Computed values

PET-OMAD-S (machine-learned potential) predicts that the gallium aluminum nitride GaAl2N3 (P3m1, trigonal) ((0001) in-plane biaxial strain of +0.5%) has an E_strained − E_unstrained of 0.724 meV/atom and an average in-plane stress (tensile positive) of 2.118 GPa.
GFN1-xTB (tight binding) predicts that Ti2CN (Pmmn, orthorhombic) (uniaxially strained by +0.8% along [100]) has an E_strained − E_unstrained of 0.643 meV/atom and a σ (uniaxial, tension positive) of 2.518 GPa.
GFN1-xTB (tight binding) gives GeBi4Te7 (P-3m1, trigonal) ((0001) in-plane biaxial strain of -0.5%) an E_strained − E_unstrained of 0.182 meV/atom and an average in-plane stress (tensile positive) of -0.218 GPa.
rigid-ion Morse (force field) gives Si3GeO8 (R-3) (+3% biaxial strain in the (0001) plane, other dimensions held) an E_strained − E_unstrained of 28.16 meV/atom and an average in-plane stress (tensile positive) of 16.75 GPa.
MACE-MPA-0 (machine-learned potential) gives Sr2HfTiO6 (I4/m) (-1.5% biaxial strain in the (001) plane) an E_strained − E_unstrained of 5.482 meV/atom and an average in-plane stress (tensile positive) of -4.548 GPa.
PET-OMat-S (machine-learned potential) predicts that the lithium magnesium manganese oxide Li2MgMn3O8 (R-3m, rhombohedral) (uniaxially strained by -1.2% along [0001]) has an E_strained − E_unstrained of 0.768 meV/atom and a σ (uniaxial, tension positive) of -1.990 GPa.
MACE-MPA-0 (machine-learned potential) gives TiNbCo4 (F-43m) (+1.2% biaxial strain in the (111) plane) an E_strained − E_unstrained of 3.287 meV/atom and an average in-plane stress (tensile positive) of 3.409 GPa.
LDA gives Ca2H3PO6 (P-62m, hexagonal) (uniaxially strained by +2.4% along [0001]) an E_strained − E_unstrained of 1.913 meV/atom and a σ (uniaxial, tension positive) of 2.605 GPa.